First-principles data

Si(100)-(2×1), with one F on each dimer atom, one impact of a neutral 50 eV Ar atom, incident along the normal, aimed at a point 0.1 Å from the highest Si atom, on a line that passes 0.59 Å from F 1.5 Å above the top and 0.10 Å from Si at the top, slab at 0 K by PBEsol on r2SCAN geometries (remark: not checked against measurements; one trajectory, not a mean) -> residual energy change ΔE (relaxed slab and departed species at rest minus unperturbed slab and free projectile) 3.30 eV